1. monoclinic HfO2 (space group P21/c), W on Hf's site next to interstitial O, in its lowest form at each charge: hybrid DFT (HSE06) (remark: not checked against measurements) acceptor ionization energy (-1/0) 3.31 eV, rate of change with pressure of E$_{T}$ − E$_{V}$ for the (0/-1) level 4 meV/GPa, pressure coefficient of the depth of the (0/-1) charge transition level below the conduction band edge -4 meV/GPa
2. gas-phase reaction SbH2(NiPr2) → SbH + HNiPr2: r2SCAN-D4//PBE0-D3(BJ) (remark: not checked against measurements) ΔH$_{rxn}$ at 298 K 57.9 kJ mol⁻¹
3. MoO$_{2}$F$_{2}$···CH$_{3}$OH reactant complex on the gas-phase addition pathway to MoO(CH$_{3}$O)(OH)F$_{2}$, calculated as a singlet: PBE0-D3(BJ)//ωB97X-D3(BJ) (remark: not checked against measurements) H − H(separated reactants) at 298 K -55.4 kJ mol⁻¹
4. oxygen interstitial in a-InGaZnO$_{4}$, at a site where it rests at charge 0 as a peroxide ion, with O bonded to Ga at 1.88 Å, Zn at 1.98 Å, and O bonded to Zn at 2.02 Å, In at 2.45 Å, Fermi level at the conduction band minimum, against ½O2: HISS (remark: a learned potential made the glass; not checked against measurements, and a related check on crystals missed; one site in one model; includes a lasting rearrangement of the glass) energy required to form the defect in charge state -2 -2.35 eV
5. gas-phase TaH homolysis to Ta and H: CCSD(T)//ωB97X-D3(BJ) (remark: not checked against measurements; a ground state's spin is unsure; an atom's spin-orbit lowering may be too small) bond strength (BDE, 0 K) 2.35 eV
6. beta-Ga$_{2}$O$_{3}$ (C2/m) containing 3.2×10²¹ niobium atoms per cubic centimeter in place of 8.33% of its gallium atoms, neutral dopant in a periodic supercell, site coordinated by 6 O, undoped r2SCAN lattice parameters, C$_{s}$ site symmetry, without SOC: TASK on r2SCAN geometries (remark: not checked against measurements; dopant states pin the Fermi level, so the carrier count is an estimate) doping-induced shift of the lowest majority-spin CBM sublevel -0.319 eV, spectral weight of the lowest sublevel of the split conduction band edge (majority spin) 8 %, doping-induced shift of the second-lowest majority-spin CBM sublevel 0.210 eV, spectral weight of the second-lowest level into which the conduction band edge splits (majority spin) 84 %
7. amorphous indium gallium oxide with an atomic In:Ga ratio of 1:1, O atom (neighbours Ga at 1.89 Å (which has 5 O), In at 2.13 Å (5 O), In at 2.21 Å (6 O); 2.94 Å from the defect) at an O vacancy (charge +1; the missing O was bonded to 3 In and 1 Ga; nearest metals Ga at 1.8 Å, In at 2.3 Å, In at 2.6 Å, In at 2.7 Å and Ga at 3.6 Å): LAK on r2SCAN geometries (remark: a learned potential made the glass; this form is never the stable one in HSE06) N$_{s}$↑ − N$_{s}$↓ in the atom's PAW sphere 0.006 electrons, p-projected spin density integrated over the atomic PAW sphere 0.054 electrons
8. Σ15 (5-12)[11-2] symmetric tilt grain boundary in fcc Au: PBEsol+SOC + Landauer transport (remark: the same calculation in r2SCAN missed its lab check) ASR (area-specific resistance) 0.255 fΩ m², mean electron reflectivity 18.4 %, area-normalized Landauer conductance 0.7217 ×10¹⁵ S/m²
9. the gas-phase reaction CH2Cl2 → CH2Cl + Cl: PBE0-D3(BJ) r(C-Cl), leaving ligand, reactant geometry 1.763 Å, total WMBO to the leaving ligand 1.01, relaxed force constant of the dissociating bond 303 N/m, QTAIM charge of the leaving ligand in the reactant -0.23 e, electronic dissociation energy to unrelaxed fragments 367 kJ mol⁻¹
10. porous low-k organosilicate glass (SiCOH) with two methyl groups per three Si atoms (simulated as Si$_{27}$C$_{18}$O$_{45}$H$_{54}$), reaction Si-O + H2 → Si-H + H-O of one molecule with one Si-O bond, one representative site, d(Si–O) = 1.61 Å, ∠Si–O–Si = 143°, attacked Si bound to 4 O, leaving O to 2 Si: r2SCAN on r2SCAN+rVV10 geometries (remark: not checked against measurements; the glass is a bond-switching model) energy of the unreacted molecule adjacent to the bond vs. the isolated molecule and guest-free glass -0.02 eV
11. bimolecular surface reaction of MoCl$_{4}$ and BH$_{2}$ adsorbates to MoCl$_{3}$ and BH$_{2}$Cl adsorbates on the (110) face of molybdenum: r2SCAN+rVV10//rev-vdW-DF2 (remark: the same calculation in rev-vdW-DF2 missed its lab check; only an estimate, as no saddle converged; the top lies below the separated reactants or products) E$_{a}$ relative to separately adsorbed reactants 1.19 eV
12. wurtzite AlN (space group P63mc), Se on N's site, charge +1, no free-carrier scattering, averaged over directions: r2SCAN + T-matrix and Boltzmann transport (remark: this method missed its lab check on dopants that give free carriers; the defect's scattering is probably a little low) phononic thermal conductivity at 300 K with 1 × 10¹⁷ defects per cubic centimeter 343 W/(m·K), phonon thermal conductivity at 300 K and a defect density of 1 × 10¹⁸ cm⁻³ 330 W/(m·K), phonon thermal conductivity at 300 K and a defect density of 1 × 10¹⁹ cm⁻³ 265 W/(m·K), lattice thermal conductivity κ$_{L}$ (300 K, 1e20 defects/cm³) 132 W/(m·K), lattice thermal conductivity (LTC) with 1 × 10^21 defects/cm^3 at T = 300 K 43.2 W/(m·K)